## Fe2PtPd (space group Cmmm), at 6 GPa
DFT-PBEsol results
theoretical band gap: 0.00 eV

## monoclinic Al1 Ga2 Lu1 O6 (space group Cm)
DFT-PBE results
mean electron mass: 0.33 electron masses

## NbSnSe4, sheet
DFT-PBEsol results
density of states within about 0.2 eV of the Fermi level: 0.451 states/eV per atom

## rhombohedral Hg4 Se1 Sn1 Te4 (space group R3m)
DFT-PBEsol results
density: 9.324 g/cm³
mean distance to the nearest neighbour: 2.975 Å
lattice constant a: 4.237 Å
lattice constant c: 51.91 Å
mean distance from the Hg site to its 6 nearest neighbours: 2.999 Å

## trigonal Ga1 In2 P2 Sb1 (space group P3m1)
PET-OMAD-S (machine-learned potential) results
lowest optical phonon at the zone centre (negative if imaginary): 24.03 cm⁻¹

## Bi1 Sb5 Te9, nanosheet
LAK results
ionization potential: 5.14 eV

## Y2ScAlN4 (space group Cm)
PET-OMAD-S+D3(BJ) (machine-learned potential) results
shear modulus (Hill average): 119.5 GPa
Young's modulus (Hill average): 293.6 GPa
Poisson's ratio (Hill average): 0.228
longitudinal speed of sound in a polycrystal: 7.994 km/s
transverse speed of sound in a polycrystal: 4.745 km/s
elastic Debye temperature: 684.1 K

## tetragonal O6 Sn1 Sr2 Zr1 (space group I4/m), +1.5% (001) biaxial strain
vdW-DF-cx results
theoretical smallest direct gap: 3.828 eV